Simulation summary

Formula & Symmetry & System & Method & Result \\
\hline
Sc$_{2}$InAlN$_{4}$ & R$\bar{3}$m, rhombohedral & - & PBEsol & formation energy per atom -1.26 eV per atom \\
Sr$_{2}$CuAgP$_{2}$ & P$\bar{6}$m2, hexagonal & - & PET-OMat-S (machine-learned potential) & modulus of rigidity (Hill average) 36.65 GPa; Hill-averaged Young's modulus 89.77 GPa; elastic constant C$_{11}$ 126.6 GPa; elastic constant C$_{12}$ 42.73 GPa; elastic constant C$_{13}$ 23.21 GPa; elastic constant C$_{33}$ 77.66 GPa \\
Pb$_{2}$ZrHfO$_{6}$ & R3m, rhombohedral & - & PBEsol & B$_{0}$ 135 GPa \\
TaCuGe & P4/nmm, tetragonal & - & PBEsol & B$_{0}$ 193 GPa \\
CaMgPH & R$\bar{3}$m, rhombohedral & (11$\bar{2}$0) biaxial strain, ε = +1% & HSE06 & computed E$_{g}$ (direct) 3.117 eV; total energy per atom referenced to zero strain 1.216 meV per atom; average in-plane stress (σ$_{xx}$ + σ$_{yy}$)/2 (tensile > 0) 1.036 GPa \\
CdLa3O & Pm-3m & -1% uniaxial strain along [110] & HSE06 & lowest Γ-point phonon frequency excluding acoustic modes (imaginary reported as negative) 73.04 cm⁻¹ \\
TiAuGa & F$\bar{4}$3m, cubic & in the HfAuGa lattice & PBEsol+DMFT & largest persistent d-electron local moment in the paramagnet 0.000 μB; largest unscreened (instantaneous) d-shell local moment 1.638 μB \\
CsOsF$_{6}$ & R$\bar{3}$, rhombohedral & -3% strain applied along the [1$\bar{1}$00] axis & HSE06 & magnetic moment 0.38 μB/atom \\
LaNiBi & P6$_{3}$/mmc, hexagonal & in the LaNiSb lattice & r²SCAN & lowest Γ-point phonon frequency excluding acoustic modes (imaginary reported as negative) -63.08 cm⁻¹ \\
ordered In$_{0.2}$Al$_{0.8}$Sb & I$\bar{4}$, tetragonal & - & r²SCAN & shear sound speed (polycrystalline) 2.586 km s⁻¹; Debye temperature from elastic wave velocities 273.8 K \\
SrPdGa3 & I4mm & - & r2SCAN-L & mean density of states in a window of roughly ±0.2 eV centred on E$_{F}$ 0.413 states/eV per atom \\
Be$_{2}$Mg$_{2}$OTe$_{3}$ & P$\bar{4}$m2, tetragonal & - & PBEsol & formation energy per atom -0.64 eV per atom \\